Calculated properties

We ran r²SCAN+rVV10, for the best-conducting or the mean polarisation on trigonal LiSn2Te3 (P-3m1) and found that its lowest plasmon energy for the most conductive or the average polarisation is 0.85 eV.

We ran r²SCAN, for the best-conducting or the mean polarisation on orthorhombic Nb5Bi (Cmmm) (remark: above a zero of ε1 at 0.96 eV that is too damped to count) and found that its lowest plasmon energy for the most conductive or the average polarisation is 19.90 eV.

We ran r²SCAN, for the best-conducting or the mean polarisation on WC-type molybdenum mononitride (remark: above a zero of ε1 at 2.60 eV that is too damped to count) and found that its lowest plasmon energy for the most conductive or the average polarisation is 13.40 eV.

When tetragonal Pd5SnTe2 (I4/mmm) is calculated with r²SCAN, for the best-conducting or the mean polarisation (remark: above a zero of ε1 at 0.57 eV that is too damped to count), the lowest plasmon energy for the most conductive or the average polarisation is 14.05 eV.

When tetragonal Y4As3S (I4/mmm) is calculated with r²SCAN, for the best-conducting or the mean polarisation, the lowest plasmon energy for the most conductive or the average polarisation is 1.22 eV.

When tetragonal Sr2NiNbO6 (I4/m) is calculated with r²SCAN, for the best-conducting or the mean polarisation (remark: above a zero of ε1 at 0.93 eV that is too damped to count), the lowest plasmon energy for the most conductive or the average polarisation is 6.40 eV.

When monoclinic Pd2InTe (P2_1/c) is calculated with r²SCAN, for the best-conducting or the mean polarisation, the lowest plasmon energy for the most conductive or the average polarisation is 14.34 eV.

When hexagonal Co2Ge (P63/mmc) is calculated with r²SCAN, for the best-conducting or the mean polarisation (remark: above a zero of ε1 at 0.63 eV that is too damped to count), the lowest plasmon energy for the most conductive or the average polarisation is 21.63 eV.

When orthorhombic Ca3IrSi3 (Cmcm) is calculated with r²SCAN, for the best-conducting or the mean polarisation (remark: above a zero of ε1 at 1.10 eV that is too damped to count), the lowest plasmon energy for the most conductive or the average polarisation is 15.03 eV.

We ran r²SCAN, for the best-conducting or the mean polarisation on SrCoGa4 (Pmma) (remark: above a zero of ε1 at 0.88 eV that is too damped to count) and found that its lowest plasmon energy for the most conductive or the average polarisation is 13.65 eV.

We ran r²SCAN+rVV10, for the best-conducting or the mean polarisation on Na8Ag3 (R-3m) and found that its lowest plasmon energy for the most conductive or the average polarisation is 7.14 eV.

When hexagonal KTa3S6 (P-62m) (wavelength: 555, thickness: 200) is calculated with PBEsol, for the best-conducting or the mean polarisation, the lowest plasmon energy for the most conductive or the average polarisation is 1.05 eV and the ħω at interband Im ε = 1 (best-conducting or mean polarization) is 2.21 eV.

When cubic Ba5Ir6O18 (Im-3) is calculated with r²SCAN, for the best-conducting or the mean polarisation (remark: above a zero of ε1 at 0.37 eV that is too damped to count), the lowest plasmon energy for the most conductive or the average polarisation is 19.31 eV.

When orthorhombic Y4Sb3Te (Pmmm) is calculated with r²SCAN+rVV10, for the best-conducting or the mean polarisation, the lowest plasmon energy for the most conductive or the average polarisation is 0.94 eV.

We ran r²SCAN, for the best-conducting or the mean polarisation on ScNiSn (Pnma) (remark: above a zero of ε1 at 1.13 eV that is too damped to count) and found that its lowest plasmon energy for the most conductive or the average polarisation is 15.44 eV.

We ran r²SCAN, for the best-conducting or the mean polarisation on rhombohedral Mo3Se4 (R-3) (remark: above a zero of ε1 at 0.82 eV that is too damped to count) and found that its lowest plasmon energy for the most conductive or the average polarisation is 22.34 eV.

When orthorhombic Y3Si4 (Cmcm) is calculated with r²SCAN, for the best-conducting or the mean polarisation (remark: above a zero of ε1 at 0.75 eV that is too damped to count), the lowest plasmon energy for the most conductive or the average polarisation is 15.53 eV.

When half-Heusler MgNiSb (F-43m) is calculated with r²SCAN, for the best-conducting or the mean polarisation, the lowest plasmon energy for the most conductive or the average polarisation is 2.11 eV.

When cubic Nb3W5 (Im-3m) is calculated with r²SCAN, for the best-conducting or the mean polarisation (remark: above a zero of ε1 at 2.21 eV that is too damped to count), the lowest plasmon energy for the most conductive or the average polarisation is 14.88 eV.

We ran PBEsol, for the best-conducting or the mean polarisation on cubic Ti3GaC4 (Pm-3m) (wavelength: 532, thickness: 10) (remark: above a zero of ε1 at 1.34 eV that is too damped to count) and found that its lowest plasmon energy for the most conductive or the average polarisation is 11.35 eV.

We ran r²SCAN, for the best-conducting or the mean polarisation on hexagonal ThCoSn (P-62m) (remark: above a zero of ε1 at 0.45 eV that is too damped to count) and found that its lowest plasmon energy for the most conductive or the average polarisation is 14.99 eV.

We ran r²SCAN, for the best-conducting or the mean polarisation on hexagonal Zr5Si3N (P6_3/mcm) (remark: above a zero of ε1 at 0.69 eV that is too damped to count) and found that its lowest plasmon energy for the most conductive or the average polarisation is 17.27 eV.

When Ti2CdC MAX phase (wavelength: 555, thickness: 200) is calculated with PBEsol, for the best-conducting or the mean polarisation (remark: above a zero of ε1 at 1.39 eV that is too damped to count), the lowest plasmon energy for the most conductive or the average polarisation is 12.16 eV.

We ran r²SCAN, for the best-conducting or the mean polarisation on orthorhombic Ti3Tc (Immm) (remark: above a zero of ε1 at 1.29 eV that is too damped to count) and found that its lowest plasmon energy for the most conductive or the average polarisation is 10.04 eV.

When tetragonal Ti5Te4 (I4/m) is calculated with r²SCAN, for the best-conducting or the mean polarisation (remark: above a zero of ε1 at 0.27 eV that is too damped to count), the lowest plasmon energy for the most conductive or the average polarisation is 17.83 eV.

When Heusler Pd2MnAl (Fm-3m) is calculated with r²SCAN, for the best-conducting or the mean polarisation (remark: above a zero of ε1 at 3.20 eV that is too damped to count), the lowest plasmon energy for the most conductive or the average polarisation is 15.34 eV.

We ran r²SCAN, for the best-conducting or the mean polarisation on orthorhombic Fe4Ni (Fmmm) and found that its lowest plasmon energy for the most conductive or the average polarisation is 7.05 eV.

We ran r²SCAN+rVV10, for the best-conducting or the mean polarisation on rhombohedral InSb2Te4 (R-3m) (wavelength: 350, thickness: 10) (remark: above a zero of ε1 at 0.41 eV that is too damped to count) and found that its lowest plasmon energy for the most conductive or the average polarisation is 15.70 eV.

When monoclinic BaCaPd (P2_1/c) is calculated with r²SCAN, for the best-conducting or the mean polarisation, the lowest plasmon energy for the most conductive or the average polarisation is 8.56 eV.

We ran r²SCAN, for the best-conducting or the mean polarisation on tetragonal VNi5Cu2 (I4/mmm) (remark: above a zero of ε1 at 0.53 eV that is too damped to count) and found that its lowest plasmon energy for the most conductive or the average polarisation is 6.06 eV.

When CaAl4 (I4/mmm) is calculated with r²SCAN, for the best-conducting or the mean polarisation (remark: above a zero of ε1 at 1.47 eV that is too damped to count), the lowest plasmon energy for the most conductive or the average polarisation is 13.46 eV.

When hexagonal Nb2InB (P6_3/mmc) (wavelength: 633, thickness: 10) is calculated with r²SCAN, for the best-conducting or the mean polarisation (remark: above a zero of ε1 at 0.39 eV that is too damped to count), the lowest plasmon energy for the most conductive or the average polarisation is 18.47 eV.